DFT results

* (010)-oriented monoclinic InRbBr4 surface [P2_1/c], 3.6 Å film: HSE06@PBE calculated band gap 3.56 eV
* TiSiN2O [Cc], Cl substituting for O, 25% Cl: DFT (PBE) net spin moment of the cell 1 μB, largest spin moment on one atom 0.402 μB